Simulation summary

[DFT (r2SCAN)] Li2NiGeO4 (space group No. 74): maximum local magnetic moment = 1.56 μB, magnetization = 0.00 T, FM stabilisation energy against the most favourable competing order = -187 meV per magnetic atom
[r2SCAN+rVV10] CsNbI3 (space group No. 194): maximum local magnetic moment = 1.64 μB, magnetization = 0.00 T, FM stabilisation energy against the most favourable competing order = -174 meV per magnetic atom
[hybrid DFT (HSE06)] IrCl2F4 (space group No. 2): maximum local magnetic moment = 1.18 μB, magnetization = 0.00 T, FM stabilisation energy against the most favourable competing order = -5 meV per magnetic atom
[DFT (r2SCAN)] CsRuSe2 (space group C2/c): maximum local magnetic moment = 1.15 μB, magnetization = 0.00 T, FM stabilisation energy against the most favourable competing order = -52 meV per magnetic atom